{"formula": "tetragonal MgTaN2", "sg": "#141", "case": "(100)-oriented surface, terminated by MgTaN2 over MgTaN2", "xc": "DFT-r2SCAN", "tensile surface stress averaged over directions [N/m]": 3.9}
{"formula": "L10 VPt", "case": "(101)-oriented surface, terminated by VPt over VPt", "xc": "DFT-r2SCAN", "tensile surface stress averaged over directions [N/m]": 1.4}
{"formula": "ErB2C2", "sg": "P4/mbm", "case": "(100) surface, ending in half a plane of Er over B", "xc": "DFT-r2SCAN", "tensile surface stress averaged over directions [N/m]": 0.1}
{"formula": "cubic TmNi4Cd", "sg": "#216", "case": "(110)-oriented surface, terminated by half a layer of Ni over TmNi2Cd", "xc": "DFT-r2SCAN", "tensile surface stress averaged over directions [N/m]": 1.7}
{"formula": "monoclinic AuSn", "sg": "#11", "case": "(110)-oriented surface, terminated by AuSn over AuSn", "xc": "DFT-r2SCAN", "tensile surface stress averaged over directions [N/m]": 1.8}
{"formula": "orthorhombic HfZrCuSi4", "sg": "#63", "case": "(110)-oriented surface, terminated by Hf over Si", "xc": "DFT-r2SCAN", "tensile surface stress averaged over directions [N/m]": 0.9}
{"formula": "orthorhombic ZrRhZn", "sg": "#63", "case": "(010)-oriented surface, terminated by half a layer of Zn over Rh", "xc": "DFT-r2SCAN", "tensile surface stress averaged over directions [N/m]": 1.6}
{"formula": "monoclinic K2Y4Cu4Se9", "sg": "#12", "case": "(001)-oriented surface, terminated by Cu over Se", "xc": "DFT-r2SCAN", "tensile surface stress averaged over directions [N/m]": 1.0}
{"formula": "orthorhombic SrPtAl2", "sg": "#63", "case": "(100)-oriented surface, terminated by SrPtAl2 over SrPtAl2", "xc": "DFT-r2SCAN", "tensile surface stress averaged over directions [N/m]": 0.7}
{"formula": "monoclinic CsI4", "sg": "#14", "case": "(102)-oriented surface, terminated by I over CsI", "xc": "r2SCAN+rVV10", "tensile surface stress averaged over directions [N/m]": 0.0}
{"formula": "tetragonal La5ZnTe4", "sg": "#87", "case": "(100)-oriented surface, terminated by half a layer of LaZn over LaTe", "xc": "r2SCAN+rVV10", "tensile surface stress averaged over directions [N/m]": 0.7}
{"formula": "tetragonal Nb21S8", "sg": "#87", "case": "(310)-oriented surface, terminated by Nb over Nb and Nb", "xc": "DFT-r2SCAN", "tensile surface stress averaged over directions [N/m]": 1.4}
{"formula": "monoclinic FeNiP6", "sg": "#12", "case": "(100)-oriented surface, terminated by P over 2 P", "xc": "DFT-r2SCAN", "tensile surface stress averaged over directions [N/m]": -0.4}
{"formula": "tetragonal La2IrO5", "sg": "#87", "case": "(121)-oriented surface, terminated by O over O and LaIrO", "xc": "DFT-r2SCAN", "tensile surface stress averaged over directions [N/m]": 0.6}
{"formula": "tetragonal TiMo5Si2", "sg": "#115", "case": "(001)-oriented surface, terminated by half a layer of Ti over Mo2Si", "xc": "DFT-r2SCAN", "tensile surface stress averaged over directions [N/m]": 2.8}
{"formula": "hexagonal TlMo3Se3", "sg": "#176", "case": "(10-10)-oriented surface, terminated by Se over Tl", "xc": "DFT-r2SCAN", "tensile surface stress averaged over directions [N/m]": 0.2}